{"formula": "GeCSi6", "sg": "Cm", "xc": "PBEsol", "remark": "doubtful: the cell and its end members may not have kept one structure", "energy of mixing from GeSi3 and CSi3 in the C2/m structure [meV/atom]": -133.5}